Computed values

1. YCoRuGe2 (space group I-4m2), (100)-oriented surface, film 10.1 angstroms in thickness: hybrid DFT (HSE06) electronic density of states near the Fermi level (within about 0.2 eV) 0.432 states/eV per atom